Task: estimate the DFT (r2SCAN) result for γ-dicalcium silicate.
Answer: density 2.98 g cm⁻³, energy relative to the most stable decomposition products -24 meV atom⁻¹ and crystal binding energy relative to isolated atoms 6.21 eV per atom
When Ca2SiO4 (Pnma) is measured, the density is 2.965 g/cm³ (γ, 298 K).

Task: estimate the DFT (r2SCAN) result for BaAu$_2$SiSe$_4$ in I222, orthorhombic.
Answer: density 6.53 g cm⁻³, energy relative to the most stable decomposition products 7 meV atom⁻¹ and crystal binding energy relative to isolated atoms 3.82 eV per atom

Task: estimate the r2SCAN+rVV10 result for ZnIn$_2$Se$_2$S$_2$ in P$\bar{4}$2m, tetragonal.
Answer: density 4.84 g cm⁻³, energy relative to the most stable decomposition products 19 meV atom⁻¹ and crystal binding energy relative to isolated atoms 3.40 eV per atom

Task: estimate the DFT (r2SCAN) result for Zr$_3$GaN in Cmcm, orthorhombic.
Answer: density 6.92 g cm⁻³, energy relative to the most stable decomposition products -61 meV atom⁻¹, crystal binding energy relative to isolated atoms 6.13 eV per atom and density of states at the Fermi level 0.52 per eV per atom

Q: What does DFT (r2SCAN) give for Nb5W3 in Im-3m?
A: The density is 12.35 g cm⁻³, the energy relative to the most stable decomposition products is 25 meV atom⁻¹, the crystal binding energy relative to isolated atoms is 7.03 eV per atom and the density of states at the Fermi level is 0.94 per eV per atom.

Q: What does DFT (r2SCAN) give for SmTh$_3$Pt$_{12}$ in P4/mmm, tetragonal?
A: The density is 17.92 g cm⁻³, the energy relative to the most stable decomposition products is -13 meV atom⁻¹ and the density of states at the Fermi level is 0.08 per eV per atom.

Q: What does r2SCAN+rVV10 give for CaGeTe$_2$ in R$\bar{3}$m, rhombohedral?
A: The density is 5.19 g cm⁻³, the energy relative to the most stable decomposition products is 101 meV atom⁻¹ and the crystal binding energy relative to isolated atoms is 3.72 eV per atom.

Task: estimate the DFT (r2SCAN) result for Li$_4$Ni$_3$Ti$_3$O$_7$(TeO$_6$)(TeO$_3$) in Cm, monoclinic.
Answer: density 4.76 g cm⁻³, energy relative to the most stable decomposition products 44 meV atom⁻¹ and crystal binding energy relative to isolated atoms 5.10 eV per atom

Q: What does r2SCAN+rVV10 give for SrCdBi2 in I4/mmm?
A: The density is 8.29 g cm⁻³, the energy relative to the most stable decomposition products is -17 meV atom⁻¹, the crystal binding energy relative to isolated atoms is 2.69 eV per atom and the density of states at the Fermi level is 0.19 per eV per atom.
As measured, SrCdBi2 (I4/mmm) has a density of 8.35 g/cm³ (SrZnBi2 type, single crystal, X-ray density, X-ray diffraction).

Q: What does r2SCAN+rVV10 give for K2CuTaSe4 in Fddd?
A: The density is 4.66 g cm⁻³, the energy relative to the most stable decomposition products is -9 meV atom⁻¹ and the crystal binding energy relative to isolated atoms is 4.23 eV per atom.

Q: What does DFT (r2SCAN) give for TbFeGe in P4/nmm, tetragonal?
A: The density is 8.27 g cm⁻³, the energy relative to the most stable decomposition products is 99 meV atom⁻¹ and the density of states at the Fermi level is 0.49 per eV per atom.

Q: What does DFT (r2SCAN) give for diiron arsenide in P4/nmm, tetragonal?
A: The density is 7.39 g cm⁻³, the energy relative to the most stable decomposition products is 42 meV atom⁻¹, the crystal binding energy relative to isolated atoms is 4.10 eV per atom and the density of states at the Fermi level is 0.43 per eV per atom.

Task: estimate the DFT (r2SCAN) result for NbSiAs in P4/nmm.
Answer: density 6.69 g cm⁻³, energy relative to the most stable decomposition products -75 meV atom⁻¹, crystal binding energy relative to isolated atoms 5.29 eV per atom and density of states at the Fermi level 0.18 per eV per atom

Task: estimate the rev-vdW-DF2 result for HgSbP in R3m, rhombohedral.
Answer: density 6.98 g cm⁻³, energy relative to the most stable decomposition products 111 meV atom⁻¹ and density of states at the Fermi level 0.14 per eV per atom

Task: estimate the r2SCAN+rVV10 result for CrSiSe$_3$ in R$\bar{3}$, rhombohedral.
Answer: density 4.77 g cm⁻³, energy relative to the most stable decomposition products -26 meV atom⁻¹ and crystal binding energy relative to isolated atoms 4.00 eV per atom

Task: estimate the DFT (r2SCAN) result for Hf$_3$Co$_2$In$_3$ in P$\bar{6}$2m, hexagonal.
Answer: density 11.16 g cm⁻³, energy relative to the most stable decomposition products 10 meV atom⁻¹, crystal binding energy relative to isolated atoms 4.81 eV per atom and density of states at the Fermi level 0.47 per eV per atom

Task: estimate the DFT (r2SCAN) result for Ra$_2$Ta$_5$O$_9$ in P4/mmm, tetragonal.
Answer: density 11.49 g cm⁻³, energy relative to the most stable decomposition products 23 meV atom⁻¹, crystal binding energy relative to isolated atoms 7.04 eV per atom and density of states at the Fermi level 0.13 per eV per atom

Task: estimate the DFT (r2SCAN) result for hocartite (Ag$_2$FeSnS$_4$).
Answer: density 4.71 g cm⁻³, energy relative to the most stable decomposition products 26 meV atom⁻¹ and crystal binding energy relative to isolated atoms 3.57 eV per atom
In the lab, Ag2FeSnS4 (I-42m) shows a density of 4.77 g/cm³ (hocartite, calculated for ideal formula, X-ray cell).

Q: What does DFT (r2SCAN) give for Ag2Ga2TeS3 in C2?
A: The density is 5.10 g cm⁻³, the energy relative to the most stable decomposition products is 25 meV atom⁻¹ and the crystal binding energy relative to isolated atoms is 3.35 eV per atom.

Q: What does r2SCAN+rVV10 give for CaFe2O4-type strontium yttrium oxide?
A: The density is 5.40 g cm⁻³, the energy relative to the most stable decomposition products is -20 meV atom⁻¹ and the crystal binding energy relative to isolated atoms is 6.82 eV per atom.
Experimentally, it has a density of 5.28 g/cm³ (polycrystal, 298 K, 98.8% dense, geometric measurement).

Task: estimate the DFT (r2SCAN) result for BaPdSn in P2$_1$/c, monoclinic.
Answer: density 6.85 g cm⁻³, energy relative to the most stable decomposition products -46 meV atom⁻¹, crystal binding energy relative to isolated atoms 3.95 eV per atom and density of states at the Fermi level 0.23 per eV per atom

Task: estimate the DFT (r2SCAN) result for LaPd2Si in Pnma.
Answer: density 8.18 g cm⁻³, energy relative to the most stable decomposition products 19 meV atom⁻¹ and density of states at the Fermi level 0.40 per eV per atom

Task: estimate the vdW-DF-cx result for Ge$_2$Te$_3$ in R$\bar{3}$m, rhombohedral.
Answer: density 6.60 g cm⁻³, energy relative to the most stable decomposition products 37 meV atom⁻¹ and density of states at the Fermi level 0.55 per eV per atom

Q: What does DFT (r2SCAN) give for MgV$_4$Os$_5$ in P4/mmm, tetragonal?
A: The density is 14.13 g cm⁻³, the energy relative to the most stable decomposition products is 5 meV atom⁻¹, the crystal binding energy relative to isolated atoms is 6.40 eV per atom and the density of states at the Fermi level is 0.70 per eV per atom.